DFT results

When the reaction MoCl5 → MoCl4* + Cl* at a full inhibitor layer of benzotriazole (bound by benzotriazole + OH* → C6H4N3* + H2O; 3.6 per nm²), less one molecule per cell, on a-Al2O3 with a surface OH coverage of 7.2 per nm² (1.11 nm² periodic slab model) is calculated with r2SCAN+rVV10 (remark: not checked against measurements; a product has no bond to the surface, and might desorb; one patch of a glass that a learned potential made; other bonds change too; the slab has a lower form), the ΔEr for forming the adsorbed products from the non-interacting reactants is -1.97 eV.

When a free-standing 0.95 nm thick (11-20) film of Ru in P63/mmc (7 atomic layers, 300 K, current along [0001]) is calculated with r²SCAN (remark: not checked against measurements; magnetic here, unlike the bulk, perhaps spuriously; functionals differ widely on its moments), the ballistic-limit G/W (chemical potential shift Δμ = -0.2 eV) is 12.5 G₀/nm, the ballistic-limit G/W (chemical potential shift Δμ = -0.1 eV) is 13.4 G₀/nm, the ballistic-limit G/W (chemical potential shift Δμ = +0.1 eV) is 13.6 G₀/nm and the ballistic-limit G/W (chemical potential shift Δμ = +0.2 eV) is 13.7 G₀/nm.

We ran PBE0-D3(BJ) on gaseous LaCp2(NEt2) and found that its minimum La-C distance from the central atom to a ligand is 2.817 Å, its longest La–C distance from central atom to ligand is 2.842 Å, its La-N bond distance, center to ligand is 2.292 Å, its intrinsic atomic orbital (IAO) charge of the central La atom is 1.15 e and its net Bader charge on the La center is 1.95 e.

We ran ωB97M-V/SMD//B3LYP-D4 with 12 explicit outer waters plus a DLPNO-CCSD(T) correction found without them on the reaction [WO2F(OH)2(H2O)]⁻ + HF ⇌ [WO2F2(OH)(H2O)]⁻ + H2O in aqueous solution (remark: not checked against measurements, and ωB97M-V/SMD's mean absolute error on binding constants is 1.8 log units) and found that its decadic logarithm of Keq at 25 °C is 3.2.

We ran r²SCAN on a free-standing (111) slab, 1.12 nm thick, of CoSi2 (cobalt disilicide) in Fm-3m, cubic ([1-21] transport at 300 K, 11-atomic-layer slab with two Si-terminated surfaces, each cleaved 1.53 Å above the underlying Si layer) (remark: not checked against measurements) and found that its Sharvin conductance per unit width is 10.5 G₀/nm, its ballistic electrical conductance divided by cross-section area is 0.721 ×10¹⁵ S/m², its ballistic conductance per unit area normalised by its bulk value is 0.888 and its electrical conductivity normalized to the bulk value for the same constant relaxation time is 0.636.

When interstitial oxygen in amorphous indium gallium zinc oxide (In:Ga:Zn = 1:2:1) (average over sites) is calculated with HISS (remark: a learned potential made the glass; not checked against measurements, and a related check on crystals missed), the charge-state transition level (0/2-) under the CBM is 1.55 eV and the charge-state transition level (0/2-) referenced to the VBM is 2.13 eV.

When o-HfO2 (Pca2₁, polar) (0% biaxially strained (111) film, homogeneous polarization reversal by polar/spacer layer interchange) is calculated with r2SCAN+rVV10, the average relative displacement of anions and cations on polarization reversal is 0.572 Å and the effective anion charge averaged over the switching path is -1.95 e.

We ran PBEsol on vacant O site in a stack of (010)-oriented monoclinic HfO2 between TiN(001) contacts with 7.5×10¹⁴ more O atoms per cm² (interface 1, 1.6 Å from the electrode's outermost plane, site bonded to 1 Hf and 1 Ti, 9.4×10¹³ /cm²) (remark: one site in one model; only metastable here; only its sign was checked against measurements) and found that its shift of the metal/oxide barrier for electrons (positive toward higher effective work function) is -0.19 eV.

When the gas-phase reaction SiCl3CH3 → SiCl2CH2 + HCl is calculated with CCSD(T)//PBE0-D3(BJ), the ΔH_rxn at 298 K is 338.2 kJ/mol.

When the point defect As(N) in wurtzite aluminum nitride (charge +2, spin 1, about Cs symmetry, nucleus: N with 4 Al at 1.85 to 1.90 Å, 3.02 Å from the atom with the most spin) is calculated with HSE06, the ¹⁴N principal hyperfine coupling constant (smallest in magnitude) is 1.60 MHz, the principal component of A(¹⁴N) with the second-largest magnitude is 1.64 MHz, the largest-magnitude principal value of the ¹⁴N hyperfine tensor is 7.61 MHz and the core contribution to A_iso(¹⁴N) is -1.90 MHz.

When the reaction Sc(MeCp)3(g) + 3 Al(C2H5)3(g) → Al3Sc(s) + 3 cyclo[C(CH2)CHCHCHCH](g) + 9 C2H4(g) + 6 H2(g) is calculated with optB88-vdW//rev-vdW-DF2 (remark: this method missed its lab check, putting depositions too far uphill), the electronic reaction energy ΔEr is 13.62 eV, the ΔG_rxn (200 °C, each gas at 1 bar) is 3.10 eV, the ΔG_rxn (300 °C, each gas at 1 bar) is 1.27 eV and the ΔG_rxn (400 °C, each gas at 1 bar) is -0.54 eV.

We ran r2SCAN-D4//ωB97X-D3(BJ) on the gas-phase dissociative electron attachment e⁻ + Mo(MeCp)2 → Mo(MeCp) + MeCp⁻ (remark: not checked against measurements) and found that its 0 K thermochemical threshold energy is 3.65 eV.